DFT-HSE06 predicts that bixbyite In2O3 (Ia-3) (on the r2SCAN structure) (remark: on the structure from r²SCAN, of the electrons alone, at long wavelengths) has a refractive index of 2.01 and an optical anisotropy Δn of 0.000. In experiments on it, the refractive index is 1.95 (at 1250 nm).